Simulation summary

| Compound | Space group | Method | Mean atomic volume [Å³/atom] |
|---|---|---|---|
| rhombohedral Cd2Sn2S3Se | R-3m, #166 | PET-OMAD-S (machine-learned potential) | 22.2 |
| orthorhombic Nb6MoOs | Pmmm, #47 | r²SCAN | 17.1 |